Simulation summary

formula, method, Si-H distance in the transition state (breaking bond) [Å], H-Cl distance in the transition state (forming bond) [Å], magnitude of the transition state's imaginary frequency (rigid slab) [cm-1], net Bader charge on the adsorbate in the transition state [e], zero-point correction to the forward barrier [eV]
reaction Si2H6* + Cl* → SiH3SiH2* + HCl* on Si-terminated ZrSi2(021) (axes c < a < b), rev-vdW-DF2, 1.99, 1.51, 702, -0.42, -0.13
step Si2H6* + Cl* → SiH3SiH2* + HCl* on NiSi2(111) with Si termination, rev-vdW-DF2, 1.88, 1.59, 842, -0.27, -0.12